Relaxed structures from a DFT study of an As vacancy near the interface of Al2O3 on As-terminated In0.5Ga0.5As(001)

They can include metastable forms and reference structures, such as a clean host or a free molecule. Learned potentials proposed many of the starting structures, and made any amorphous part.

A periodic cell (Al58As55Ga24H4In24O81, charge -1), relaxed in r2SCAN:
246
Lattice="11.849 0 0 0 11.7451 0 -0.5169 -0.4714 31.2563" pbc="T T T"
As 0.965 0.701 0.233
As 7.957 2.042 0.241
As 4.137 4.631 0.184
As 8.144 7.699 0.264
As 10.655 4.767 0.4
H 5.246 5.649 0.405
As 0.674 6.444 0.507
As 3.494 9.309 0.625
As 9.63 9.659 0.656
In 11.817 2.702 1.588
In 5.807 8.66 1.575
Ga 2.671 11.41 1.627
In 5.742 2.866 1.718
Ga 8.542 11.703 1.762
Ga 2.636 5.636 1.903
Ga 9.023 5.877 1.868
In 11.705 8.547 1.922
As 4.128 1.226 3.054
As 10.104 1.328 3.128
As 7.41 4.358 3.132
As 4.205 7.105 3.176
As 7.276 10.114 3.221
As 1.436 4.054 3.32
As 1.425 10.064 3.33
As 10.152 7.209 3.542
Ga 8.724 2.774 4.613
Ga 2.87 2.665 4.712
In 5.724 5.642 4.72
Ga 2.84 8.545 4.695
In 5.674 11.567 4.697
In 11.613 11.561 4.692
In 11.745 5.576 4.829
Ga 8.664 8.684 4.794
As 7.337 1.309 6.092
As 1.448 1.225 6.151
As 4.181 4.142 6.208
As 10.068 4.147 6.217
As 1.5 7.103 6.22
As 7.299 7.152 6.185
As 4.168 10.001 6.187
As 10.066 10.113 6.217
Ga 8.685 5.68 7.632
In 11.693 8.584 7.641
Ga 2.799 11.481 7.611
Ga 8.689 11.603 7.601
In -0.083 2.728 7.688
In 5.778 2.696 7.694
Ga 2.815 5.617 7.711
In 5.72 8.528 7.759
As 4.141 1.186 9.075
As 10.075 1.276 9.068
As 7.31 4.266 9.132
As 10.072 7.131 9.106
As 1.438 10.052 9.118
As 7.367 10.095 9.068
As 1.542 4.138 9.223
As 4.192 6.978 9.275
Ga 8.696 2.756 10.498
In 11.635 5.578 10.547
In 11.663 11.555 10.543
Ga 2.826 8.582 10.581
Ga 8.724 8.67 10.565
In 5.795 11.544 10.558
Ga 3.047 2.697 10.775
In 5.722 5.481 10.934
As 1.339 1.344 11.971
As 7.236 1.47 11.992
As 1.304 7.168 11.999
As 7.329 7.241 12.01
As 4.156 10.087 12.014
As 10.027 10.198 12.037
As 10.006 4.194 12.054
In 5.186 3.182 12.65
Ga 2.752 -0.101 13.339
Ga 8.678 0.062 13.455
In -0.211 2.773 13.544
Ga 8.583 5.699 13.456
In 11.59 8.7 13.532
In 5.755 8.674 13.55
Ga 2.318 6.016 13.856
As 4.153 1.483 14.585
As 7.125 4.282 14.849
As 1.417 10.256 14.831
As 9.916 7.161 14.891
As 7.393 10.31 14.865
As 4.038 7.183 15.015
As 10.087 1.364 15.124
As 1.272 4.247 15.191
In 5.606 -0.038 16.217
Ga 8.58 2.973 16.328
Ga 8.756 8.832 16.322
Ga 2.839 8.936 16.34
Ga 2.825 2.555 16.363
In 5.631 5.701 16.529
In 11.435 5.842 16.544
In -0.114 -0.197 16.592
As 0.739 8.013 17.539
As 6.561 8.038 17.495
H 8.394 0.352 17.673
As 2.112 0.64 17.747
As 7.303 1.404 17.729
As 4.556 3.546 17.769
As 4.702 9.758 17.819
As 10.626 9.512 17.937
As 9.944 4.518 18.266
H 1.03 7.718 18.999
Al 2.991 4.001 19.424
O 9.586 -0.19 19.729
O 1.393 4.712 19.747
O 6.877 5.939 19.813
Al -0.183 3.795 19.853
Al 6.911 7.883 19.889
O -0.004 2.003 19.952
Al 8.636 5.749 19.969
Al 1.578 1.103 20.059
Al 7.467 1.784 20.148
O 6.932 9.651 20.183
O 4.492 0.412 20.315
O 8.764 7.526 20.396
Al 10.4 1.094 20.482
O 9.128 2.372 20.518
Al 8.317 10.712 20.502
O 3.813 5.204 20.553
Al 5.601 10.866 20.571
Al 4.504 2.038 20.712
O 2.728 2.552 20.659
O 6.117 2.847 20.688
O 7.107 0.213 20.914
Al 5.472 5.785 20.862
Al 2.124 5.881 21.036
O 5.444 7.552 21.068
O 1.144 -0.084 21.254
O 2.626 7.561 21.397
O 11.146 3.893 21.593
O 8.74 4.997 21.603
O 0.38 6.428 21.6
Al 9.842 8.288 21.645
O -0.306 8.935 21.829
O 9.128 9.917 21.864
Al 9.333 3.36 22.012
Al 4.14 8.358 21.994
O 4.729 10.076 21.988
O 10.505 0.777 22.265
Al 0.659 10.444 22.349
Al 6.185 3.366 22.445
O 6.239 5.17 22.395
Al 1.076 7.893 22.38
O 4.423 2.701 22.471
O 1.986 4.799 22.495
O 7.8 2.593 22.649
Al 0.185 5.023 22.624
Al 2.713 3.224 22.696
Al 7.925 5.939 22.914
O 9.297 7.2 22.978
O 1.935 9.437 23.022
Al 9.746 10.899 23.196
Al 11.417 1.883 23.324
O 1.247 2.449 23.289
Al 4.802 11.012 23.552
O 5.896 0.778 23.733
O 10.102 3.031 23.675
O 4.107 7.748 23.699
O 11.419 10.766 23.802
O 8.479 0.058 23.999
Al 7.474 1.514 24.009
O 3.538 0.544 24.098
O 1.237 7.335 24.08
O 7.099 7.104 24.21
O 6.115 3.18 24.3
O -0.402 5.2 24.313
O 6.143 10.041 24.349
Al 4.639 1.972 24.416
O 8.314 4.892 24.384
Al 2.589 8.599 24.549
O 9.072 9.472 24.515
O 3.23 3.319 24.597
Al 8.823 7.751 24.614
Al 5.401 7.208 24.763
O 3.777 9.995 24.829
Al 9.96 4.325 24.9
Al 7.726 10.475 24.941
O -0.023 1.425 25
Al 6.684 4.642 25.105
Al 1.54 2.413 25.19
O 5.125 5.504 25.256
Al 0.827 6.112 25.307
Al -0.12 -0.262 25.385
Al 3.03 -0.274 25.653
O 7.9 1.682 25.806
Al 3.609 4.632 25.792
O 2.486 5.919 25.922
O 9.584 6.993 25.949
O 1.366 10.755 25.918
Al 5.33 9.868 25.97
O 4.949 1.987 26.248
O 0.991 3.7 26.227
O 2.466 1.321 26.269
O 5.336 8.11 26.296
O 2.256 8.456 26.311
O 9.864 3.475 26.445
O 10.33 0.055 26.472
Al 9.534 1.682 26.592
O 7.125 10.261 26.578
O 6.825 4.102 26.749
Al 6.559 2.338 26.771
O 0.311 6.73 26.891
O 4.425 11.126 26.863
Al 10.6 7.561 27.242
O 11.161 9.261 27.26
Al 1.156 9.57 27.333
O 3.519 3.868 27.436
Al 3.51 2.046 27.526
Al 2.158 6.993 27.466
Al 1.118 3.666 27.966
Al 5.22 7.628 28.03
Al 10.642 10.836 27.983
O 3.849 6.533 28.234
Al 7.709 10.02 28.243
Al 9.705 3.712 28.307
Al 6.77 4.859 28.343
O 9.389 1.937 28.363
O 6.907 2.033 28.436
O 6.605 6.595 28.408
O 8.43 8.466 28.363
O 0.485 11.144 28.361
O 1.864 2.138 28.609
Al 4.763 11.224 28.631
O 11.368 4.108 28.674
O 1.695 5.306 28.687
O 1.788 8.455 28.651
O 9.063 11.118 28.71
O 8.478 4.922 28.753
O 10.365 6.76 28.832
O 4.718 9.166 28.765
O 4.467 1.345 28.886
Al 3.632 4.896 28.969
O 6.559 11.173 28.991
Al 8.459 6.864 29.1
Al 8.006 0.806 29.206
O 5.436 4.11 29.205
O 2.993 11.04 29.18
Al 1.571 0.463 29.352
Al -0.068 5.73 29.356
Al 3.078 9.276 29.582
Al 5.67 2.366 29.714
H 9.555 9.392 30.486

A periodic cell (Al58As55Ga24H4In24O81, charge -1), relaxed in r2SCAN:
246
Lattice="11.849 0 0 0 11.7451 0 -0.5169 -0.4714 31.2563" pbc="T T T"
As 0.962 0.739 0.239
As 7.948 2.067 0.234
As 4.15 4.702 0.212
As 8.138 7.732 0.274
As 10.671 4.827 0.416
H 5.272 5.711 0.404
As 0.689 6.502 0.518
As 3.486 9.347 0.635
As 9.622 9.694 0.669
In -0.027 2.75 1.598
In 5.798 8.706 1.597
Ga 2.671 11.457 1.634
In 5.73 2.914 1.724
Ga 8.538 -0.002 1.78
Ga 2.647 5.715 1.932
Ga 9.025 5.925 1.883
In 11.706 8.6 1.941
As 4.13 1.265 3.07
As 10.097 1.382 3.144
As 7.397 4.409 3.135
As 4.194 7.196 3.233
As 7.267 10.162 3.241
As 1.447 4.106 3.326
As 1.422 10.129 3.347
As 10.154 7.256 3.556
Ga 8.693 2.824 4.622
Ga 2.876 2.718 4.725
In 5.716 5.695 4.735
In 5.667 11.608 4.732
In 11.614 11.621 4.717
In 11.76 5.629 4.838
Ga 2.833 8.661 4.765
Ga 8.662 8.731 4.807
As 7.312 1.362 6.129
As 1.466 1.282 6.177
As 4.189 4.183 6.226
As 10.041 4.212 6.196
As 1.506 7.168 6.235
As 7.278 7.214 6.196
As 10.055 10.167 6.225
As 4.156 10.126 6.303
Ga 8.662 -0.111 7.619
In 11.697 2.749 7.638
Ga 8.665 5.737 7.628
In 11.699 8.658 7.648
Ga 2.837 5.686 7.711
Ga 2.817 -0.074 7.78
In 5.753 2.741 7.759
In 5.707 8.565 7.811
As 10.094 1.274 9.068
As 1.369 4.29 9.111
As 7.36 4.273 9.14
As 10.003 7.242 9.069
As 1.478 10.084 9.135
As 7.3 10.194 9.111
As 4.059 1.505 9.346
As 4.237 6.94 9.324
Ga 8.768 2.778 10.504
In 11.561 5.747 10.519
In -0.17 11.553 10.547
In 5.725 -0.086 10.62
Ga 2.823 8.548 10.584
Ga 8.663 8.72 10.568
Ga 2.618 3.201 10.99
In 5.742 5.316 11.004
As 1.326 1.357 12.015
As 7.391 1.41 12.013
As 1.361 7.124 11.986
As 7.323 7.195 11.984
As 4.195 10.044 12.009
As 10.081 10.142 12.037
As 10.089 4.193 12.052
Ga 2.591 5.249 13.123
In 5.809 3.212 13.174
Ga 2.825 -0.105 13.29
Ga 8.694 5.732 13.403
Ga 8.756 -0.038 13.474
In -0.158 8.643 13.498
In -0.224 2.722 13.637
In 5.736 8.549 13.58
As 4.22 1.457 14.584
As 3.948 6.885 14.71
As 1.476 10.238 14.773
As 7.416 10.223 14.84
As 10.008 7.141 14.871
As 7.35 4.412 15.027
As 1.377 4.183 15.12
As 10.1 1.273 15.178
Ga 2.892 8.725 16.093
In 5.605 -0.149 16.186
Ga 2.818 2.503 16.341
Ga 8.792 8.767 16.301
Ga 8.668 2.888 16.439
In 5.513 5.711 16.479
In 11.545 5.756 16.464
In -0.042 11.461 16.599
As 0.8 7.937 17.452
As 6.561 7.967 17.452
H 8.367 0.282 17.702
As 2.171 0.571 17.744
As 7.273 1.334 17.739
As 4.556 3.515 17.745
As 4.645 9.607 17.685
As 10.683 9.421 17.916
As 9.974 4.508 18.23
H 1.166 7.662 18.899
Al 2.999 3.977 19.405
O 9.62 -0.233 19.708
O 1.4 4.684 19.736
Al -0.174 3.765 19.833
O 6.878 5.918 19.799
O 0.005 1.974 19.928
Al 8.635 5.727 19.944
Al 6.903 7.866 19.853
Al 1.585 1.07 20.034
O 6.93 9.645 20.141
Al 7.475 1.752 20.151
O 4.55 0.383 20.298
O 8.765 7.507 20.374
Al 10.413 1.062 20.468
O 9.139 2.339 20.505
O 3.819 5.184 20.537
Al 8.344 10.678 20.476
O 2.738 2.518 20.636
Al 5.656 10.866 20.634
Al 4.513 2.014 20.688
O 6.128 2.819 20.682
Al 5.475 5.769 20.847
O 7.159 0.185 20.953
Al 2.13 5.859 21.019
O 5.449 7.54 21.054
O 1.151 -0.103 21.245
O 2.635 7.538 21.393
O 11.153 3.869 21.573
O 8.746 4.975 21.581
O 0.387 6.407 21.588
Al 9.85 8.258 21.626
O -0.3 8.913 21.822
O 9.131 9.884 21.85
Al 9.341 3.338 21.992
Al 4.147 8.339 21.989
O 4.749 10.058 22.002
O 10.512 0.75 22.252
Al 0.663 10.424 22.339
Al 6.186 3.347 22.435
O 6.243 5.152 22.38
Al 1.084 7.873 22.37
O 4.426 2.678 22.458
O 1.992 4.775 22.479
O 7.806 2.577 22.64
Al 0.192 4.998 22.607
Al 2.718 3.201 22.687
Al 7.929 5.916 22.895
O 9.297 7.178 22.963
O 1.944 9.42 23.012
Al 9.745 10.866 23.187
Al 11.422 1.857 23.311
O 1.252 2.429 23.283
Al 4.804 10.995 23.567
O 5.9 0.762 23.729
O 10.111 3.011 23.657
O 4.113 7.735 23.697
O 11.42 10.742 23.795
O 8.487 0.037 23.995
Al 7.483 1.493 23.996
O 3.543 0.528 24.101
O 1.242 7.321 24.071
O 7.1 7.081 24.203
O 6.115 3.169 24.291
O -0.395 5.182 24.298
Al 4.643 1.96 24.411
O 8.32 4.873 24.368
O 6.147 10.027 24.358
Al 2.591 8.585 24.544
O 9.071 9.45 24.503
O 3.232 3.304 24.59
Al 8.824 7.728 24.601
Al 5.404 7.194 24.763
O 3.779 9.98 24.834
Al 9.966 4.304 24.882
Al 7.733 10.459 24.946
O -0.022 1.405 24.991
Al 6.688 4.633 25.093
Al 1.54 2.396 25.185
O 5.126 5.49 25.251
Al 0.827 6.101 25.296
Al -0.122 -0.282 25.377
Al 3.032 -0.288 25.657
O 7.904 1.671 25.793
Al 3.61 4.618 25.787
O 2.483 5.902 25.918
O 9.584 6.981 25.943
O 1.365 10.744 25.92
Al 5.335 9.854 25.978
O 4.95 1.978 26.243
O 0.988 3.68 26.225
O 2.468 1.308 26.268
O 5.341 8.095 26.299
O 2.253 8.441 26.306
O 9.867 3.462 26.431
O 10.33 0.038 26.467
Al 9.538 1.669 26.583
O 7.132 10.251 26.583
O 6.829 4.096 26.741
Al 6.564 2.33 26.757
O 0.311 6.717 26.88
O 4.429 11.116 26.865
Al 10.601 7.545 27.237
O 11.16 9.248 27.259
Al 1.155 9.557 27.331
O 3.52 3.86 27.435
Al 3.51 2.039 27.524
Al 2.154 6.98 27.461
Al 1.112 3.657 27.963
Al 5.217 7.616 28.034
Al 10.641 10.824 27.98
O 3.845 6.523 28.231
Al 9.703 3.706 28.288
Al 6.767 4.847 28.339
Al 7.708 10.012 28.251
O 9.39 1.93 28.353
O 6.91 2.02 28.421
O 6.602 6.583 28.419
O 8.427 8.458 28.369
O 0.481 11.132 28.367
O 1.864 2.132 28.607
O 1.789 8.445 28.649
Al 4.763 11.217 28.634
O 11.362 4.096 28.676
O 1.688 5.293 28.691
O 9.064 11.112 28.711
O 8.476 4.909 28.753
O 10.363 6.747 28.829
O 4.714 9.155 28.767
O 4.467 1.338 28.885
Al 3.627 4.889 28.97
O 6.559 11.165 28.996
Al 8.458 6.856 29.107
Al 8.01 0.802 29.203
O 5.433 4.095 29.203
O 2.989 11.035 29.174
Al 1.567 0.46 29.35
Al -0.079 5.715 29.375
Al 3.074 9.272 29.583
Al 5.68 2.353 29.702
H 9.545 9.432 30.5

A periodic cell (Al58As55Ga24H4In24O81, charge -1), relaxed in r2SCAN:
246
Lattice="11.849 0 0 0 11.7451 0 -0.5169 -0.4714 31.2563" pbc="T T T"
As 0.948 0.713 0.223
As 4.104 4.623 0.19
As 7.937 2.038 0.253
As 8.118 7.7 0.254
As 10.622 4.758 0.397
H 5.213 5.637 0.424
As 0.64 6.434 0.512
As 3.466 9.312 0.627
As 9.6 9.656 0.658
In 11.787 2.699 1.591
In 5.775 8.654 1.577
Ga 2.642 11.416 1.623
In 5.698 2.856 1.718
Ga 8.51 11.693 1.771
Ga 2.595 5.628 1.913
Ga 8.984 5.873 1.858
In 11.669 8.538 1.927
As 4.093 1.217 3.066
As 10.072 1.326 3.125
As 7.356 4.363 3.116
As 4.165 7.104 3.175
As 7.242 10.1 3.227
As 1.386 4.054 3.337
As 1.388 10.072 3.314
As 10.104 7.204 3.539
Ga 8.663 2.772 4.584
Ga 2.833 2.666 4.719
In 5.679 5.642 4.724
Ga 2.8 8.558 4.679
In 5.634 11.541 4.707
In 11.575 11.552 4.689
In 11.679 5.572 4.847
Ga 8.623 8.67 4.811
As 1.414 1.209 6.146
As 7.326 1.274 6.072
As 4.144 4.143 6.213
As 9.947 4.159 6.201
As 1.441 7.14 6.185
As 7.243 7.149 6.205
As 4.135 9.975 6.205
As 10.03 10.107 6.221
In 5.781 2.674 7.646
In 11.638 2.701 7.591
Ga 2.772 11.471 7.62
Ga 8.656 11.576 7.627
Ga 2.758 5.676 7.658
Ga 8.583 5.672 7.692
In 11.648 8.591 7.66
In 5.68 8.508 7.815
As 4.115 1.218 9.043
As 1.35 4.209 9.027
As 10.053 1.259 9.082
As 9.998 7.155 9.112
As 1.416 10.049 9.131
As 7.318 10.106 9.115
As 7.202 4.224 9.201
As 4.152 6.912 9.305
Ga 3.055 3.029 10.448
Ga 8.688 2.758 10.5
In 11.578 5.612 10.523
In -0.111 -0.104 10.577
In 5.748 -0.143 10.576
Ga 2.82 8.567 10.568
Ga 8.62 8.613 10.626
In 5.186 4.904 10.957
As 7.127 7.008 11.842
As 1.518 1.52 11.881
As 7.324 1.414 12.037
As 1.324 7.131 11.994
As 4.172 10.066 12.007
As 10.078 10.172 12.003
As 10.016 4.183 12.056
Ga 2.813 -0.045 13.261
In 5.799 3.227 13.31
Ga 8.603 5.775 13.36
Ga 8.77 -0.006 13.452
In -0.143 2.776 13.505
In 5.828 8.602 13.462
In -0.193 8.715 13.51
Ga 2.356 5.993 13.85
As 4.202 1.466 14.627
As 9.951 7.188 14.842
As 1.467 10.315 14.784
As 7.417 10.271 14.83
As 4.066 7.202 14.986
As 10.155 1.361 15.104
As 7.371 4.471 15.085
As 1.303 4.237 15.194
In 5.649 -0.082 16.212
Ga 8.79 8.831 16.295
Ga 2.875 8.966 16.296
Ga 2.848 2.55 16.381
Ga 8.731 2.946 16.428
In 11.456 5.851 16.503
In -0.071 -0.197 16.579
In 5.575 5.753 16.602
As 0.765 8.029 17.487
As 6.586 8.054 17.509
H 8.423 0.322 17.703
As 7.344 1.388 17.725
As 2.143 0.631 17.761
As 4.584 3.546 17.776
As 4.722 9.754 17.831
As 10.654 9.515 17.914
As 9.993 4.536 18.274
H 1.076 7.725 18.941
Al 3.015 3.995 19.435
O 9.61 -0.2 19.742
O 1.418 4.708 19.754
O 6.895 5.934 19.818
Al -0.155 3.791 19.866
Al 6.929 7.881 19.899
O 0.013 2 19.957
Al 8.652 5.745 19.977
Al 1.595 1.097 20.065
Al 7.482 1.779 20.15
O 6.951 9.647 20.199
O 4.506 0.405 20.325
O 8.784 7.522 20.401
Al 10.417 1.09 20.491
O 9.144 2.37 20.521
Al 8.334 10.709 20.513
O 3.833 5.202 20.561
Al 5.616 10.86 20.576
Al 4.518 2.026 20.734
O 2.748 2.547 20.663
O 6.13 2.838 20.696
O 7.122 0.21 20.916
Al 5.491 5.781 20.87
Al 2.142 5.879 21.041
O 5.462 7.548 21.077
O 1.156 -0.086 21.262
O 2.642 7.559 21.399
O 11.164 3.89 21.6
O 8.757 4.993 21.61
O 0.396 6.424 21.601
Al 9.856 8.284 21.654
O -0.293 8.932 21.834
O 9.142 9.912 21.874
Al 9.349 3.355 22.019
Al 4.156 8.354 21.999
O 4.741 10.071 21.993
O 10.517 0.778 22.273
O 6.255 5.165 22.401
Al 1.091 7.891 22.382
Al 0.669 10.441 22.357
O 4.437 2.7 22.483
Al 6.2 3.362 22.453
O 2.002 4.801 22.502
Al 0.201 5.022 22.632
O 7.815 2.588 22.656
Al 2.727 3.226 22.713
Al 7.939 5.934 22.924
O 9.307 7.198 22.985
O 1.947 9.434 23.026
Al 9.755 10.894 23.208
Al 11.429 1.883 23.332
O 1.258 2.454 23.296
Al 4.811 11.009 23.557
O 5.906 0.775 23.739
O 10.115 3.031 23.683
O 4.118 7.745 23.705
O 11.428 10.761 23.81
O 8.487 0.057 24.006
Al 7.484 1.514 24.018
O 3.548 0.543 24.102
O 1.248 7.333 24.081
O 7.108 7.101 24.216
O 6.129 3.176 24.307
O -0.392 5.2 24.318
Al 4.651 1.969 24.425
O 8.324 4.887 24.393
O 6.151 10.037 24.353
O 9.079 9.471 24.522
O 3.241 3.318 24.606
Al 8.83 7.75 24.62
Al 2.598 8.597 24.553
Al 5.41 7.206 24.77
O 3.786 9.994 24.832
Al 9.971 4.323 24.911
Al 7.732 10.474 24.947
O -0.008 1.42 25.003
Al 6.694 4.639 25.114
Al 1.549 2.411 25.198
O 5.134 5.501 25.26
Al 0.834 6.115 25.312
Al -0.112 -0.264 25.393
Al 3.038 -0.276 25.658
O 7.905 1.679 25.816
Al 3.618 4.632 25.801
O 2.492 5.917 25.928
O 1.375 10.753 25.921
O 9.591 6.989 25.952
Al 5.337 9.867 25.975
O 0.996 3.698 26.233
O 2.475 1.319 26.274
O 4.956 1.984 26.254
O 5.34 8.109 26.303
O 2.262 8.453 26.314
O 10.337 0.058 26.479
O 9.87 3.472 26.455
Al 9.537 1.682 26.606
O 7.13 10.262 26.582
Al 6.565 2.335 26.782
O 6.826 4.099 26.759
O 0.316 6.732 26.893
O 4.431 11.124 26.868
Al 10.603 7.562 27.246
O 11.165 9.262 27.26
Al 1.161 9.569 27.335
O 3.527 3.867 27.443
Al 3.514 2.046 27.533
Al 2.161 6.992 27.472
Al 1.118 3.666 27.972
Al 5.22 7.628 28.037
Al 10.646 10.836 27.988
O 3.851 6.531 28.242
Al 7.713 10.019 28.247
Al 9.706 3.711 28.323
O 9.39 1.936 28.376
O 6.909 2.033 28.447
Al 6.768 4.858 28.352
O 6.605 6.594 28.407
O 8.435 8.465 28.358
O 0.49 11.143 28.36
O 1.867 2.139 28.611
Al 4.765 11.221 28.637
O 11.371 4.108 28.682
O 1.695 5.308 28.691
O 1.789 8.454 28.653
O 9.066 11.118 28.714
O 8.478 4.924 28.756
O 10.367 6.76 28.834
O 4.717 9.165 28.772
O 4.469 1.343 28.891
Al 3.632 4.895 28.977
O 6.562 11.17 28.995
Al 8.46 6.864 29.1
Al 8.006 0.803 29.219
O 5.435 4.112 29.22
O 2.994 11.041 29.182
Al 1.572 0.465 29.354
Al -0.067 5.732 29.36
Al 3.076 9.277 29.588
Al 5.669 2.364 29.724
H 9.527 9.398 30.491

A periodic cell (Al58As55Ga24H4In24O81, net moment 1 μB), relaxed in r2SCAN:
246
Lattice="11.849 0 0 0 11.7451 0 -0.5169 -0.4714 31.2563" pbc="T T T"
As 0.954 0.704 0.233
As 4.125 4.64 0.2
As 7.949 2.039 0.252
As 8.13 7.7 0.267
As 10.641 4.772 0.407
H 5.234 5.656 0.423
As 0.66 6.444 0.511
As 3.48 9.311 0.631
As 9.612 9.659 0.659
In 11.805 2.705 1.584
In 5.796 8.666 1.569
Ga 2.658 11.416 1.621
In 5.72 2.868 1.709
Ga 8.525 11.702 1.763
Ga 2.617 5.645 1.912
Ga 9.008 5.882 1.871
In 11.69 8.549 1.917
As 4.116 1.224 3.058
As 10.088 1.332 3.124
As 7.383 4.363 3.123
As 4.185 7.122 3.18
As 7.26 10.112 3.227
As 1.414 4.057 3.326
As 1.407 10.073 3.321
As 10.134 7.218 3.543
Ga 8.69 2.776 4.587
Ga 2.856 2.666 4.701
In 5.707 5.655 4.709
Ga 2.82 8.566 4.687
In 5.655 11.559 4.699
In 11.591 11.559 4.68
In 11.721 5.582 4.826
Ga 8.646 8.687 4.797
As 1.437 1.217 6.141
As 7.331 1.297 6.085
As 4.168 4.15 6.195
As 10.005 4.165 6.191
As 1.476 7.128 6.202
As 7.275 7.158 6.192
As 4.156 9.998 6.209
As 10.048 10.117 6.218
In 11.682 2.705 7.598
Ga 8.645 5.689 7.643
In 11.674 8.597 7.639
Ga 2.778 11.484 7.617
Ga 8.669 11.592 7.608
In 5.789 2.714 7.654
Ga 2.808 5.654 7.658
In 5.703 8.515 7.786
As 4.151 1.222 9.059
As 10.075 1.261 9.066
As 1.397 4.217 9.072
As 10.034 7.155 9.099
As 1.44 10.043 9.125
As 7.327 10.116 9.094
As 7.289 4.245 9.152
As 4.182 6.927 9.295
Ga 2.863 2.792 10.483
Ga 8.72 2.758 10.484
In 11.59 5.622 10.542
In -0.162 11.568 10.547
In 5.771 -0.16 10.59
Ga 2.83 8.563 10.574
Ga 8.663 8.646 10.569
In 5.57 5.255 10.966
As 1.399 1.411 11.946
As 7.331 1.427 12.008
As 7.238 7.138 11.957
As 1.319 7.151 11.992
As 4.17 10.069 12.007
As 10.046 10.164 12.02
As 10.017 4.192 12.054
In 5.695 3.208 13.157
Ga 2.799 -0.08 13.29
Ga 8.636 5.756 13.417
Ga 8.748 0.016 13.461
In -0.186 2.792 13.543
In -0.211 8.711 13.517
In 5.791 8.655 13.531
Ga 2.33 6 13.846
As 4.178 1.477 14.601
As 1.442 10.299 14.798
As 9.954 7.19 14.878
As 7.413 10.301 14.856
As 7.281 4.434 15.007
As 4.045 7.192 14.983
As 10.125 1.362 15.122
As 1.288 4.248 15.195
In 5.625 -0.055 16.222
Ga 8.776 8.839 16.318
Ga 2.857 8.957 16.3
Ga 2.839 2.567 16.369
Ga 8.661 2.944 16.408
In 11.454 5.851 16.539
In -0.082 -0.192 16.594
In 5.563 5.75 16.591
As 0.763 8.027 17.509
As 6.573 8.05 17.5
H 8.396 0.338 17.699
As 2.142 0.638 17.74
As 7.31 1.397 17.744
As 4.573 3.559 17.755
As 4.702 9.752 17.806
As 10.649 9.519 17.928
As 9.962 4.52 18.258
H 1.081 7.744 18.964
Al 3.008 3.988 19.43
O 9.6 -0.199 19.728
O 1.406 4.701 19.743
O 6.877 5.936 19.808
O 0.005 1.993 19.942
Al -0.166 3.783 19.856
Al 6.915 7.882 19.897
Al 8.633 5.744 19.973
Al 1.588 1.094 20.053
Al 7.468 1.782 20.177
O 6.94 9.652 20.185
O 4.511 0.392 20.317
O 8.772 7.521 20.393
Al 10.409 1.087 20.486
O 9.136 2.37 20.513
Al 8.332 10.706 20.507
O 2.748 2.533 20.628
O 3.822 5.196 20.553
Al 5.625 10.862 20.61
O 6.101 2.831 20.699
Al 4.499 2.005 20.759
O 7.126 0.207 20.935
Al 5.476 5.782 20.867
Al 2.131 5.873 21.036
O 5.45 7.551 21.071
O 1.152 -0.094 21.245
O 2.635 7.551 21.398
O 11.151 3.892 21.586
O 8.741 4.991 21.602
O 0.387 6.421 21.595
Al 9.85 8.278 21.65
O -0.298 8.928 21.829
O 9.137 9.907 21.866
Al 9.34 3.355 22.013
Al 4.144 8.351 22.004
O 4.739 10.067 22.004
O 10.511 0.775 22.265
Al 0.667 10.438 22.349
O 6.241 5.164 22.395
Al 1.084 7.887 22.38
O 4.414 2.693 22.491
Al 6.183 3.363 22.455
O 1.989 4.796 22.497
O 7.8 2.584 22.64
Al 0.187 5.021 22.626
Al 2.718 3.235 22.755
Al 7.927 5.932 22.922
O 9.3 7.192 22.98
O 1.944 9.43 23.021
Al 9.749 10.885 23.205
Al 11.418 1.875 23.335
O 1.248 2.445 23.306
Al 4.804 11.002 23.57
O 5.898 0.773 23.732
O 10.106 3.03 23.674
O 4.111 7.739 23.706
O 11.425 10.761 23.801
O 8.483 0.053 24
Al 7.478 1.509 24.01
O 3.542 0.536 24.111
O 1.239 7.33 24.08
O 7.102 7.099 24.212
O 6.121 3.173 24.305
O -0.397 5.195 24.315
Al 4.645 1.96 24.432
O 8.315 4.882 24.387
O 6.148 10.038 24.362
O 9.076 9.468 24.516
O 3.232 3.317 24.616
Al 8.826 7.746 24.617
Al 2.591 8.593 24.555
Al 5.405 7.202 24.772
O 3.78 9.987 24.839
Al 9.963 4.321 24.905
O -0.029 1.416 25.011
Al 7.732 10.473 24.952
Al 6.688 4.634 25.116
Al 1.531 2.401 25.212
O 5.13 5.497 25.264
Al 0.826 6.112 25.312
Al -0.122 -0.275 25.391
Al 3.032 -0.284 25.665
O 7.901 1.674 25.808
Al 3.614 4.631 25.809
O 2.484 5.911 25.929
O 9.586 6.984 25.95
O 1.366 10.747 25.923
Al 5.336 9.862 25.983
O 0.986 3.69 26.243
O 2.467 1.312 26.281
O 4.952 1.978 26.257
O 5.34 8.103 26.306
O 2.254 8.447 26.315
O 9.864 3.468 26.448
O 10.326 0.042 26.477
Al 9.537 1.674 26.596
O 7.13 10.258 26.588
Al 6.564 2.328 26.779
O 6.824 4.093 26.76
O 0.31 6.722 26.898
O 4.427 11.119 26.873
Al 10.597 7.555 27.247
O 11.16 9.254 27.263
Al 1.154 9.561 27.337
O 3.524 3.861 27.448
Al 3.51 2.041 27.537
Al 2.157 6.987 27.472
Al 1.112 3.658 27.98
Al 5.219 7.62 28.04
Al 10.641 10.828 27.989
O 3.848 6.525 28.242
Al 9.702 3.706 28.309
Al 7.71 10.013 28.254
O 9.389 1.93 28.367
O 6.909 2.025 28.445
Al 6.766 4.849 28.354
O 6.603 6.585 28.418
O 8.428 8.458 28.367
O 0.484 11.136 28.366
O 1.865 2.132 28.62
Al 4.764 11.216 28.641
O 11.363 4.101 28.687
O 1.693 5.298 28.698
O 1.786 8.447 28.656
O 9.065 11.11 28.722
O 8.476 4.914 28.761
O 10.361 6.754 28.837
O 4.717 9.158 28.775
O 4.467 1.337 28.895
Al 3.629 4.89 28.979
O 6.56 11.167 29.002
Al 8.456 6.855 29.101
Al 8.009 0.798 29.213
O 5.434 4.102 29.223
O 2.991 11.034 29.187
Al 1.569 0.457 29.355
Al -0.071 5.727 29.358
Al 3.075 9.27 29.586
Al 5.671 2.356 29.718
H 9.531 9.397 30.49
